Simulation summary

crystal & symmetry & functional & remark & formation enthalpy [eV atom⁻¹] \\
\hline
AlB4N3As2 & Cm & DFT-r2SCAN & doubtful: it includes the strain energy of another functional's geometry & -0.4 \\
SrAl2ZrO6 & I-42m & LAK & doubtful: it includes the strain energy of another functional's geometry & -3.3 \\
ZnLiC₁₂ & P6/mmm & DFT-PBE & doubtful: it relaxed to a cell whose proportions differ from the given one's by over 8% & 0.0 \\
ordered GeSe₀.₅Te₀.₅ & R-3m & DFT-PBE & - & -0.2 \\